{"formula": "YCu9Sn2", "sg": "P4/mbm", "case": "(101) facet", "xc": "r2SCAN", "work function [eV]": 4.2}
{"formula": "AcAs5", "sg": "P21/m", "case": "(100) surface", "xc": "PET-MAD, on structures that it relaxed and DFT didn't", "remark": "on (100), C next to Ac, H to Ac and As", "barrier to splitting gaseous CH4 by a learned potential, which relaxed the structures [eV]": 1.327, "barrier to splitting adsorbed CH4 by a learned potential, which relaxed the structures [eV]": 1.78, "transition-state energy for splitting CH4 by a learned potential, which relaxed the structures [eV]": 1.33, "energy of CH4's fragments side by side by a learned potential, which relaxed the structures [eV]": 1.20}
{"formula": "Mn7InN2", "sg": "P4/mmm", "xc": "r²SCAN+rVV10", "bulk modulus [GPa]": 113}
{"formula": "Ce6PuO12", "sg": "R-3", "xc": "r2SCAN", "density [g/cm³]": 7.18, "energy above competing phases [meV/atom]": -2, "cohesive energy [eV/atom]": 6.94, "states at Fermi level [per eV per atom]": 1.33}